We ran HSE06 on Al,Ce-codoped t-ZrO2 (P42/nmc) with 6.25% Al and 3.12% Ce on the cation sublattice and 1.56% of O sites vacant for charge compensation (fully relaxed, single Zr29Al2CeO63 SQS) (remark: the same calculation in r2SCAN+rVV10 missed its lab check; the tetragonal cell is distorted, and is tetragonal only on average) and found that its mean static dielectric constant at fixed strain is 35.9, its smallest principal component of the clamped static dielectric tensor is 20.3, its middle eigenvalue of the static dielectric tensor at fixed strain is 42.5 and its maximum principal static dielectric constant, strain-clamped is 44.8. We ran LDA on Sn-substituted Ruddlesden-Popper Sr3Ti2O7 (2 Sn on Ti sites per 2 f.u.) (lowest arrangement found, stress-free, space group P21/m, the ideal Ruddlesden-Popper cell's axes a ≤ b, single domain at 0 K and fixed strain) (remark: the same calculation in r2SCAN+rVV10 missed its lab check) and found that its Tr(ε_static)/3 is 25.2, its static relative permittivity along the a axis is 29.0, its static permittivity ε_b is 29.0 and its total (ionic + electronic) dielectric constant in the c direction is 17.8. We ran PBEsol on tetragonal (P42/nmc) Hf0.5Zr0.5O2 with Gd on 12.5% of the cation sites and compensating vacancies on 3.12% of the O sites (clamped to the polar phase's (111) plane at -2% biaxial strain, in its own lowest orientation, one quasi-random Hf14Zr14Gd4O62 cell) (remark: the same calculation in r2SCAN+rVV10 missed its lab check; the tetragonal cell is distorted, and is tetragonal only on average; nearer to cubic than to tetragonal) and found that its mean static dielectric constant at fixed strain is 29.5, its static ε_zz at fixed strain, z along the film normal and the fourfold axis at about 55° to z is 32.4, its smallest principal component of the clamped static dielectric tensor is 26.4, its middle eigenvalue of the static dielectric tensor at fixed strain is 28.9 and its maximum principal static dielectric constant, strain-clamped is 33.2. We ran r2SCAN on tetragonal (P42/nmc) Hf0.5Zr0.5O2 with Cr on 6.25% of the cation sites and compensating vacancies on 1.56% of the O sites (stress-free, one quasi-random Hf15Zr15Cr2O63 cell) (remark: the same calculation in r2SCAN+rVV10 missed its lab check; the tetragonal cell is distorted, and is tetragonal only on average) and found that its mean static dielectric constant at fixed strain is 36.2, its smallest principal component of the clamped static dielectric tensor is 19.6, its middle eigenvalue of the static dielectric tensor at fixed strain is 38.9 and its maximum principal static dielectric constant, strain-clamped is 50.0. We ran r2SCAN+rVV10 on polar orthorhombic (Pca21) ZrO2 with Ce on 6.25% of the cation sites, with the dopants filling adjacent cation planes in turn, normal to the polar phase's b axis (stress-free, Zr30Ce2O64 cell) and found that its mean static dielectric constant at fixed strain is 26.4, its clamped static relative permittivity along a (long axis) is 22.3, its constant-strain static dielectric constant, b-axis component is 27.9 and its static dielectric constant along the polar c axis at fixed strain is 28.9. We ran r2SCAN+rVV10 with PBEsol's Born charges and ε∞ on rutile TiO2 with 2 Y for Ti and 2 F for O in 8 formula units (lowest arrangement found, stress-free, space group P1, the ideal rutile cell's axes a ≤ b, single domain at 0 K and fixed strain) (remark: this method missed its lab check; the rutile cell is partly reconstructed; undoped rutile TiO2 comes out much too soft) and found that its Tr(ε_static)/3 is 37.9, its static relative permittivity along the a axis is 24.7, its static permittivity ε_b is 25.4 and its total (ionic + electronic) dielectric constant in the c direction is 63.6. When a rutile TiO2 supercell (16 formula units) with 1 Be substituting for Ti and 2 F for O (minimum-energy configuration among those tried, relaxed to σ = 0, SG P1, ideal rutile axes a ≤ b, one domain, 0 K, constant strain) is calculated with PBEsol (remark: the same calculation in r2SCAN+rVV10 missed its lab check; the rutile cell is partly reconstructed; the rutile cell can't hold a distortion that may lower it; undoped rutile TiO2 comes out much too soft), the Tr(ε_static)/3 is 151, the static relative permittivity along the a axis is 111, the static permittivity ε_b is 144 and the total (ionic + electronic) dielectric constant in the c direction is 199. When (Al, Mo) co-doped rutile TiO2 with 2 Al and 1 Mo on Ti sites in 8 formula units (energetically preferred among the configurations studied, no residual stress, space group No. 44 (Imm2), a ≤ b (ideal rutile host axes), monodomain at 0 K with strain held fixed) is calculated with PBEsol (remark: the same calculation in r2SCAN+rVV10 missed its lab check; the cell is polar, so this may be a frozen ferroelectric's response; undoped rutile TiO2 comes out much too soft), the Tr(ε_static)/3 is 40.2, the static relative permittivity along the a axis is 34.6, the static permittivity ε_b is 34.6 and the total (ionic + electronic) dielectric constant in the c direction is 51.4. We ran r2SCAN+rVV10 on Mo-doped polar orthorhombic (Pca2_1) ZrO2 with Mo on 6.25% of the cation sites and compensating vacancies on 3.12% of the cation sites (fully relaxed, single Zr29Mo2O64 SQS) and found that its mean static dielectric constant at fixed strain is 27.2, its clamped static relative permittivity along a (long axis) is 23.4, its constant-strain static dielectric constant, b-axis component is 27.4 and its static dielectric constant along the polar c axis at fixed strain is 30.8. When polar orthorhombic ZrO2 (space group Pca2₁) ((111) film, biaxial in-plane strain of +3%) is calculated with r2SCAN+rVV10 (remark: not checked against measurements), the mean static dielectric constant at fixed strain is 30.5, the static dielectric constant normal to the film at fixed strain is 29.7, the orientationally averaged ε_∞ is 5.03, the clamped static relative permittivity along a (long axis) is 22.3, the constant-strain static dielectric constant, b-axis component is 32.7 and the static dielectric constant along the polar c axis at fixed strain is 36.6. When Ruddlesden-Popper-type Sr2TiO4 with 1 La and 1 Sc substituting for Sr and Ti, respectively, per 4 formula units (lowest arrangement found, stress-free, space group P1, the ideal Ruddlesden-Popper cell's axes a ≤ b, single domain at 0 K and fixed strain) is calculated with PBEsol (remark: the same calculation in r2SCAN+rVV10 missed its lab check; the cell is polar, so this may be a frozen ferroelectric's response), the Tr(ε_static)/3 is 66.2, the static relative permittivity along the a axis is 80.8, the static permittivity ε_b is 96.0 and the total (ionic + electronic) dielectric constant in the c direction is 21.8. When (Al, Ta)-codoped t-ZrO2 (P42/nmc) with dopants on 3.12% and 3.12% of cation sites, respectively (fully relaxed, single Zr30AlTaO64 SQS) is calculated with LDA (remark: the same calculation in r2SCAN+rVV10 missed its lab check), the mean static dielectric constant at fixed strain is 46.3, the smallest principal component of the clamped static dielectric tensor is 21.2, the middle eigenvalue of the static dielectric tensor at fixed strain is 52.9 and the maximum principal static dielectric constant, strain-clamped is 64.8.